| formula | symmetry | system | lab value | method | remark | result |
|---|---|---|---|---|---|---|
| Sn2Mo2S5Se3 | Cm, monoclinic | - | - | rVV10 | - | heat of formation -0.43 eV per atom |
| Ba2C2Cl | C2/c, monoclinic | - | - | HSE06 | doubtful: it includes the strain energy of another functional's geometry | heat of formation -0.85 eV per atom |
| Rh2Ni3(0001) surface | R-3m, rhombohedral | 10.3 Å film | - | PBEsol+DMFT | - | largest local d moment surviving at long times in the paramagnet 0.481 Bohr magnetons; largest instantaneous d-electron local moment 1.279 Bohr magnetons; mass enhancement factor 2.051 |
| Hg2Zn3Se5 | Cm, monoclinic | neutral Zn-on-Hg antisite defect (Zn_{Hg}) (site 2 of 2), 30-atom cell | - | HSE06 | - | average outward displacement of the defect's nearest neighbors -0.156 Å; maximum change in position of a host atom 0.202 Å |
| silicon monotelluride | P-3m1, trigonal | nanosheet, 1 layer | bulk SiTe (amorphous): optical gap 1.24 eV (mobility edge to mobility edge transition, pump-probe reflectivity) | HSE06 | - | computed energy band gap 0.00 eV |
| Sn2Se3Te | Pm, monoclinic | - | - | rVV10 | doubtful: it relaxed to a cell whose proportions differ from the given one's by over 8% | average volume per atom 28.4 Å³/atom |
| CuSnSb | P3m1, trigonal | - | - | HISS | - | computed energy band gap 0.00 eV |
| Mg2HgZnSeS3 | Cm | - | - | PBEsol | - | electron effective mass 0.17 m_e |
| In5AlAs3Sb3 | P3m1 | neutral Sb-on-As antisite (site 2 of 3), 36-atom cell, from the pure elements | - | PBEsol | - | formation energy 0.23 eV |
| B20 NiSi | P213 | - | - | WC | - | average DOS within approximately ±0.4 eV of the Fermi level 0.355 states/eV per atom |
| MnAl4 | - | (110) film, about 9 Å thick ({210} on the underlying cubic axes), with Tl for the outermost Al | - | PBEsol | - | net spin moment 0.33 μB/atom |
| NaCd4As3(11-20) surface | R-3m, rhombohedral | 11.1 Å film | - | r2SCAN+D3(BJ) | - | surface energy per unit area 0.70 J m-2 |
| BeGeN2(110) surface | I-42d, tetragonal | 8.9 Å film | - | HSE12 | - | ionisation energy 7.00 eV |
| TiNb4Ge3 | I4/mcm, tetragonal | - | - | HSE06 | - | computed energy band gap 0.00 eV |
| Rh5Cu(100) surface | C2/m, monoclinic | 11.9 Å film | - | PBEsol | - | average DOS within approximately ±0.2 eV of the Fermi level 1.724 states/eV per atom |
| TaNbW2(110) surface | P4/mmm, tetragonal | 11.3 Å film | - | LDA | - | average DOS within approximately ±0.2 eV of the Fermi level 0.800 states/eV per atom |